{"formula": "(011̄5)-oriented rhombohedral TaNb₂C₂ surface", "sg": "R3̄m", "xc": "r²SCAN", "remark": "on (01−15), with the saddle 0.24 eV below the gas", "r2SCAN activation energy for H₂ dissociation from the gas phase [eV]": 0}
{"formula": "(001)-oriented monoclinic ScNbO₂ surface", "sg": "P2₁/m", "xc": "r²SCAN", "remark": "on the Nb side of (001), with the saddle 0.69 eV below the gas", "r2SCAN activation energy for H₂ dissociation from the gas phase [eV]": 0}